{"compound": "Ni5Fe7", "space_group": "C2/m, #12", "method": "r2SCAN meta-GGA", "largest site-resolved magnetic moment [μ_B]": 2.93, "μ_0M [T]": 1.98, "magnitude of the spin polarization at the Fermi level [%]": 58, "magnetic energy difference ΔE = E_other − E_FM (lowest-energy other order) [meV per magnetic atom]": 60}
{"compound": "BeFe2", "space_group": "I4/mcm, #140", "method": "r2SCAN meta-GGA", "largest site-resolved magnetic moment [μ_B]": 2.67, "μ_0M [T]": 1.87, "magnitude of the spin polarization at the Fermi level [%]": 34, "magnetic energy difference ΔE = E_other − E_FM (lowest-energy other order) [meV per magnetic atom]": 177}